First-principles data

hexagonal La2O3 (space group P-3m1, trigonal), V_{O}-Hf_{La} complex, charge 0, spin 1/2, on the O site with 4 La at a mean 2.39 Å, about Cs symmetry, nucleus: La with 6 O at 2.37 to 2.79 Å, with the most spin, mean of 2 alike | r2SCAN on HSE06 geometries (remark: this charge is never the stable one) | net unpaired spin inside the atomic Voronoi polyhedron: 0.137 electrons
4H-CSi, point defect Pd_{Si}, 4H polytype, charge -1, spin 3/2, on the hexagonal site of Si, about C3v symmetry, nucleus: Pd with 4 C at 2.08 to 2.09 Å, part of the defect and with the most spin | DFT-HSE06 | net unpaired spin inside the atomic Voronoi polyhedron: 1.016 electrons | Ns↑ − Ns↓ in the atom's PAW sphere: -0.003 electrons | p-orbital spin population in the atom's PAW sphere: 0.101 electrons | d contribution to the site's PAW-sphere spin magnetisation: 0.723 electrons | f-orbital spin population in the atom's PAW sphere: 0.001 electrons